Computed values

formula	space group	system	method	unit-cell edge length a [angstrom]	⟨dNN⟩ (dopant site, 6-fold coordination) [angstrom]	change in average atomic volume [%]
cubic BaZrO3	Pm-3m	Fe substituting for Zr, 1 in 8	PBEsol	4.160	2.008	-2.148